First-principles data

Formula; Symmetry; System; Theory; Remark; E_rel (reference: P3m1 ordering, 38% unlike pairs) [meV/atom]
Mg3Zn5O8; No. 156; ordering with P3m1 symmetry, 12% of pairs unlike; SevenNet-l3i5 (machine-learned potential); -; 4.067
Zn2SSe; No. 186; -; Stillinger-Weber (force field); -; 1.104
GaAlP2; No. 156; ordering with P3m1 symmetry, 25% of pairs unlike; HSEsol; doubtful: it includes the strain energy of another functional's geometry; -0.666